Simulation summary

When cubic PdGaSn (F$\bar{4}$3m) (fixed PdAlSn cell) is calculated with DFT-LDA, the frequency of the lowest Γ-point optical mode (negative values denote imaginary frequencies) is 140.6 cm^-1.
We ran HSE on tetragonal Sc$_6$ZnGeN$_8$ (P$\bar{4}$2m) and found that its calculated band-gap energy is 3.0 eV.
We ran GGA-PBEsol on cubic TiTaNbRh (F$\bar{4}$3m) (fixed TiTaMoRh cell) and found that its electron-phonon coupling strength λ is 0.349 and its electron mean free path λ (300 K) is 6.234 nm.
When tetragonal CaPdAlSi$_2$ (I$\bar{4}$m2) is calculated with HSE, the compression modulus is 100 GPa.
When V4Te7Se (P3m1) is calculated with PBEsol+DMFT, the largest paramagnetic-state d-shell local moment at long times is 1.245 μ_B and the max. d-shell μ$_{inst}$ is 2.196 μ_B.
When orthorhombic Al$_2$BiSbO$_8$ (Cmmm) is calculated with GGA-PBEsol, the ΔE$_f$ is -2.0 eV/atom.
When orthorhombic LaYPt$_2$ (Amm2) is calculated with HISS, the frequency of the lowest Γ-point optical mode (negative values denote imaginary frequencies) is 68.65 cm^-1.
When monoclinic MgCd$_3$S$_4$ (C2/m) is calculated with r2SCAN+rVV10+SOC, the ΔE$_f$ is -1.0 eV/atom.
When monoclinic In$_2$Te (C2/m) (-4.5% (001) biaxial strain, out-of-plane dimension fixed) is calculated with SOGGA, the mean density of states in a window of roughly ±0.2 eV centred on E$_F$ is 0.344 states/eV per atom, the E$_{strained}$ − E$_{unstrained}$ is 35.51 meV per atom and the average in-plane stress (σ$_{xx}$ + σ$_{yy}$)/2 (tensile > 0) is -4.742 GPa.
We ran DFT-LDA on gamma-molybdenum monocarbide (P$\bar{6}$m2) ((0001) plane strained biaxially by +2%) and found that its frequency of the lowest Γ-point optical mode (negative values denote imaginary frequencies) is 541.7 cm^-1.
When tetragonal PtNiAl$_2$ (I$\bar{4}$m2) is calculated with TPSS (remark: doubtful: it includes the strain energy of another functional's geometry), the relative total energy (Fm$\bar{3}$m phase taken as zero) is 49.45 meV per atom.
When tetragonal Mg$_6$AlGe (P4/mmm) is calculated with r²SCAN, the ΔE$_f$ is 0.0 eV/atom.
When Ba2OTe (P4/nmm) is calculated with DFT-LDA, the ΔE$_f$ is -2.3 eV/atom.
When W2AlNi (Pmm2) (on the lattice of W2IrNi) is calculated with HISS, the calculated band-gap energy is 0.0 eV.
When cubic SrAl (Pm$\bar{3}$m) is calculated with MACE-MPA-0 (machine-learned potential), the average volume per atom is 30 Å³ per atom.
We ran GGA-PBEsol on VMoF6 (R-3) (+1.5% uniaxial strain along [11-20]) and found that its largest atomic spin magnetic moment is 1.853 μ_B, its E$_{strained}$ − E$_{unstrained}$ is 0.282 meV per atom and its σ$_{uniaxial}$ (tensile > 0) is 0.455 GPa.